We ran HSE06 on Li<sub>4</sub>Ba<sub>3</sub>SrP<sub>4</sub> [P-3m1] and found that its calculated least direct gap is 1.74 eV, its calculated band gap with spin-orbit coupling is 1.65 eV, its density is 3.68 g/cm³ and its energy above competing phases is 1 meV/atom. When La3Bi5O8I4Cl4 [Cmm2] is calculated with HSE06, the calculated least direct gap is 3.12 eV.